Calculated properties

compound; symmetry; theory; result
Cs2KO7U2; No. 63; r²SCAN+U; "E(VB) − E(VB−1) in the spin channel of the valence-band maximum 0.00 eV; splitting between the highest spin-up and highest spin-down valence states 0.84 eV"
O3SiSn; No. 148; r²SCAN with spin–orbit coupling; "spin-orbit-induced spin splitting in the valence band 0.00 meV; VB spin-splitting coefficient α 0.00 eV Å; conduction-band spin splitting 0.00 meV; SOC-induced spin-splitting parameter α (conduction band) 0.00 eV Å"